First-principles data

Crystal & Space group & Method & Excess enthalpy over a mechanical mixture of F-43m Sc$_{5}$AgS$_{8}$ and F-43m Sc$_{5}$AgSe$_{8}$ [meV per atom] \\
\hline
Sc$_{5}$AgSe$_{4}$S$_{4}$ & Imm2 & PBEsol & 2.007 \\